First-principles data

the (10-10) MgKSb surface (space group #186) (t_film = 8.3 Å) was studied in PBE+D3(BJ), where its calculated minimum vertical band gap equals 0.766 eV.